Calculated properties

With r²SCAN, we obtain for BaCaZr2O6 in P4/mmm (on the lattice of BaCaTi2O6) an average nearest-neighbour interatomic distance of 2.123 Å and an average Zr-site bond length (6 nearest neighbors) of 1.965 Å.
Calculations on tetragonal MgFeO2 in P4/mmm with MACE-MPA-0 (machine-learned potential) yield a compression modulus of 129 GPa.
With v2-sregTM, we obtain for tetragonal V2CrIr2CuGa2 in P-4m2 a density of states within about 0.2 eV of the Fermi energy of 0.470 states/eV per atom.
With GGA-PBEsol, we obtain for In3Sc2P5 in R-3m an atomic volume of 19.6 Å³/atom.
Calculations on triclinic C12H16Cl2AuN4O2 in P-1 with HSE06+D3(BJ) (remark: doubtful: a missing or small moment may come from starting with too little spin, or none) yield a density of states within about 0.4 eV of the Fermi energy of 0.066 states/eV per atom.
Calculations on CdGa4P4S in R3m with HSE yield a lattice parameter a of 3.891 Å, a cell length c of 48.50 Å, a density ρ of 4.288 g/cc, an average nearest-neighbour interatomic distance of 2.371 Å, a minimum first-shell coordination distance d_min of Ga of 2.299 Å and a maximum first-shell Ga–neighbour separation r_max of 2.379 Å.
With r²SCAN, we obtain for Sc2CuAgO4 in P-6m2 a theoretical VBM–CBM gap of 2.07 eV.
With PET-OMAD-S (machine-learned potential), we obtain for tetragonal ordered AlP0.2Sb0.8 in I-4 (under 3 GPa pressure) a Hill shear modulus of 29.11 GPa, an E_VRH of 76.50 GPa, an elastic stiffness c11 of 100.6 GPa, an elastic stiffness c12 of 48.65 GPa, an elastic stiffness c13 of 55.93 GPa and an elastic stiffness c33 of 94.07 GPa.
Calculations on hexagonal Nb3Cr in P63/mmc with optB88-vdW yield a density of states within about 0.4 eV of the Fermi energy of 0.935 states/eV per atom.
Calculations on rhombohedral KAg2PCl6 in R3 (biaxial ε_∥ = +3%, (0001) plane) with WC yield a m_e* of 1.15 mₑ.
With MACE-MPA-0 (machine-learned potential), we obtain for monoclinic Nb2HfO6 in C2/c (remark: without LO-TO splitting) a highest phonon wavenumber at q = 0 (without LO–TO splitting) of 748 cm-1.
Calculations on monoclinic ZrSn2S4Se2 in C2/m with r2SCAN+D3(BJ) (remark: doubtful) yield a hole conductivity effective mass (directional harmonic mean) of 0.390 mₑ.
Calculations on orthorhombic Hf3Co6B3Si2Ge in Fmm2 (biaxial ε_∥ = -0.75%, (001) plane) with HSE yield an atomic volume of 11.5 Å³/atom.
Calculations on NbW3Se7Te in P3m1 (-3% uniaxial strain along [1-100]) with HSE12 yield a theoretical VBM–CBM gap of 0.00 eV.
Calculations on orthorhombic FeCo4Pt6Ni in Pmm2 with GGA-PBEsol yield a density of states within about 0.4 eV of the Fermi energy of 1.145 states/eV per atom, a spin polarization near the Fermi level of -47.38 % and a largest on-site spin moment of 2.943 μB.
Calculations on AgCu2Al4 in R-3m with GGA-PBEsol yield a density of states within about 0.2 eV of the Fermi energy of 0.352 states/eV per atom.
With HSE, we obtain for trigonal IrAg2CuAl4 in P3m1 a theoretical VBM–CBM gap of 0.00 eV.
With mBJ+SOC, we obtain for cubic perovskite NaTaO3 (remark: doubtful) a hole conductivity effective mass (directional harmonic mean) of 1.868 mₑ.
Calculations on orthorhombic Sr4AuCd3 in Pmm2 with HSE12 yield an atomic volume of 34.9 Å³/atom.
With PET-OMat-S (machine-learned potential), we obtain for cubic TiPt7 in Fm-3m an atomic volume of 15.5 Å³/atom.
Calculations on tetragonal PbHgSe2 in P4/mmm with revTPSS (remark: doubtful: it includes the strain energy of another functional's geometry) yield a ΔE_f of -0.09 eV atom⁻¹.
With PET-MAD-S 1.6 (machine-learned potential), we obtain for tetragonal SrPtCuGa2 in P4/nmm ((001)-plane biaxial strain: +1.5%, cell clamped out of plane) a strain energy of 4.647 meV per atom and a half-trace of the in-plane stress tensor (compression negative) of 2.494 GPa.
With GGA-PBEsol, we obtain for Ti4RuRh in P4/mmm a ΔE_f of -0.58 eV atom⁻¹.
Calculations on orthorhombic K2PdH3Cl in Amm2 with GGA-PBEsol yield an optical constant k at λ = 193 nm of 0.625 and a directionally averaged long-wavelength refractive index of 1.845.